BaCo2Si2 (I4/mmm), Ni_{Si}, on 1 of 10 sublattice sites by r²SCAN+rVV10 (remark: doubtful: this method may have relaxed the cell to another structure than the given one) => density of states within about 0.4 eV of the Fermi level 0.661 states/eV per atom
Y2Ir4GeSi3 (P-4m2) by LDA => density of states within about 0.4 eV of the Fermi level 0.471 states/eV per atom
manganese monoboride (MnB) (Cmcm), Zr_{Mn}, on 1 of 12 sublattice sites by SOGGA => density of states within about 0.4 eV of the Fermi level 0.574 states/eV per atom, spin polarisation near the Fermi level 19.96 %, net spin moment of the cell 18.77 μB, largest spin moment on one atom 1.938 μB
Y2O2Cl5 (Cmmm) by rMS-RPBEl => density of states within about 0.4 eV of the Fermi level 1.548 states/eV per atom
CaNi3Si2 (P6/mmm), Ge_{Si}, on 1 of 12 sublattice sites by LDA => density of states within about 0.4 eV of the Fermi level 0.567 states/eV per atom
YGa2Sb (P4/mmm), Al_{Sb}, on 1 of 8 sublattice sites by r²SCAN+SOC => density of states within about 0.4 eV of the Fermi level 0.368 states/eV per atom
TaRhZn2 (P4mm), neutral Zn-on-Rh antisite, 32-atom cell by r2SCAN => density of states within about 0.4 eV of the Fermi level 0.453 states/eV per atom
Rb2NaMgF6 (Fm-3m), Li_{Mg}, on 1 of 4 sublattice sites by SCAN => density of states within about 0.4 eV of the Fermi level 1.537 states/eV per atom
Ca4IrCu (C2/c) by optB88-vdW => density of states within about 0.4 eV of the Fermi level 0.537 states/eV per atom
Ca3ZnN (Pm-3m) by PBEsol => density of states within about 0.4 eV of the Fermi level 0.664 states/eV per atom
indium(II) telluride-II, neutral V_{In}, 32 atoms/cell by LDA => density of states within about 0.4 eV of the Fermi level 0.435 states/eV per atom
TaCuGa2 (P4/mmm), Hf_{Ta}, on 1 of 8 sublattice sites by PBEsol => density of states within about 0.4 eV of the Fermi level 0.237 states/eV per atom